Simulation summary

With transition-state theory on rev-vdW-DF2//r2SCAN+rVV10, we obtain for RuO4 adsorbed on a full inhibitor layer of methanesulfonic acid (bound by MeSO3H + NH2* → CH3SO3* + NH3; 3.4 per nm²) on amorphous Si3N4 with 4.3 NH2 and 4.3 NH per nm² (1.16 nm² cell) (remark: not checked against measurements; one patch of a glass that a learned potential made; the slab has a lower form; with estimated vibrations) an Arrhenius E_a for molecular desorption at 250 °C of 0.32 eV, a log10 of the molecular desorption rate constant in s⁻¹ at 150 °C of 11.6, a log10 of the molecular desorption rate constant in s⁻¹ at 250 °C of 12.4 and a log10 of the molecular desorption rate constant in s⁻¹ at 350 °C of 12.8.